Simulation summary

At the PBEsol+DMFT level, the point defect $\mathrm{Ni_{Cr}}$ in InCrO$_{2}$ (R$\bar{3}$m, No. 166) (1 in every 7 substituted) shows a largest lasting moment of a d shell in the paramagnet of 2.914 μB and a largest instantaneous moment of a d shell of 3.062 μB. At the DFT (PBEsol) level, a neutral As vacancy in SrIr6SiAs3 (P-6m2) (33-atom cell, from the pure elements) shows a defect formation energy of 2.5 eV. At the DD-r2SCANH level, the point defect $\mathrm{Cl_{F}}$ (site 3 of 5) in SrTaF$_{7}$ (P2$_{1}$/m, No. 11) (1 in every 28 substituted) shows a calculated widest gap near the Fermi level of 8.648 eV and a calculated gap between filled and empty levels of 8.648 eV. At the r2SCAN+rVV10 level, a sheet of WMoO6 (Pm) (2 layers) (remark: doubtful) shows an ionization energy of 9.2 eV. At the HSE06 hybrid DFT level, the point defect $\mathrm{O_{F}}$ (2-fold site) in In$_{2}$AlF$_{6}$ (C2/m, No. 12) (8.33% O substitution) (remark: doubtful: the average over energy may be far from the value at the Fermi level itself, and can even change the other way) shows a density of states within about 0.4 eV of the Fermi level of 0.143 states/eV per atom. According to DFT (PBEsol), Ba$_{2}$ZnN$_{2}$ (I4/mmm, No. 139) has a calculated widest gap near the Fermi level of 0.425 eV and a calculated gap between filled and empty levels of 0.425 eV. According to HSE03, a two-dimensional crystal of SiAsS (P$\bar{1}$, No. 2) (4 ML) (remark: doubtful: the cell may not be fully relaxed) has a calculated smallest direct gap of 2.453 eV. At the SCAN+rVV10 level, RhIrPt2 (F222) shows a density of states within about 0.4 eV of the Fermi level of 1.210 states/eV per atom and an energy of mixing from RhPt3 and RhIr3 in the I4/mmm structure of 38.51 meV/atom. According to DFT (PBEsol), a neutral O interstitial in Ba3Ti2PbO9 (Amm2) (30-atom cell, from the pure elements) has a defect formation energy of 2.6 eV. According to PET-OMat-S (machine-learned potential), the point defect $\mathrm{S_{P}}$ (site 1 of 2) in AlB$_{3}$P$_{2}$As$_{2}$ (P3m1, No. 156) (1 in every 8 substituted) has a substitution energy of 1.5 eV. At the r2SCAN+D4 level, a neutral Ga-on-Se antisite (site 5 of 8) in InGa3Al4Se8 (P3m1) (48-atom cell) shows a net spin moment of the cell of 1 μB and a largest spin moment on one atom of 0.141 μB. At the SCAN+rVV10 level, the (10-11) surface of Ba4Au3 (R-3m) (9.4 Å film) (remark: doubtful: it includes the strain energy of another functional's geometry) shows a surface energy of 0.6 J/m2. In the lab, Cu2Al (γ) shows a formation enthalpy of -68.9 kJ/mol, or -0.238 eV/atom. According to PET-MAD-S 1.6 (machine-learned potential), Cu2Al (P-3m1) has an energy of formation of -0.2 eV/atom. According to r2SCAN+D3(BJ), a sheet of Ta7Se12 (C2/m) (2 layers) has a mean distance to the nearest neighbour of 2.572 Å, a height between the outermost atoms of 22.78 Å and a mean spacing of the layers of 12.96 Å. According to r2SCAN meta-GGA, Mn$_{3}$CuIn$_{4}$ (I4/mmm, No. 139) (remark: not the ground state) has a density of states within about 0.4 eV of the Fermi level of 0.498 states/eV per atom, a spin polarisation near the Fermi level of -33.94 % and a largest spin moment on one atom of 3.980 μB. At the r2SCAN meta-GGA level, a (100) slab of La$_{2}$Sc$_{2}$Sb$_{2}$P (I4/mmm, No. 139) (slab thickness = 4.8 Å) shows a work function of 2.9 eV.